Calculated properties

We ran vdW-DF3-opt2 on NaAgMgSnS4 (I-4) and found that its calculated E_g^dir is 1.066 eV.

We ran HSE12 on Zn4HgSTe4 (R3m) and found that its calculated E_g^dir is 0.929 eV and its orientationally averaged effective hole mass (harmonic average) is 0.279 m_0.

When ScInCO (R-3m) is calculated with r²SCAN, the calculated E_g^dir is 0.147 eV.

When AsSeF (P2_1/m) is calculated with HSE06+D3(BJ), the calculated E_g^dir is 2.275 eV, the orientationally averaged effective hole mass (harmonic average) is 0.486 m_0, the Hill shear modulus is 14.33 GPa, the E_Hill is 35.00 GPa and the ν_H is 0.222.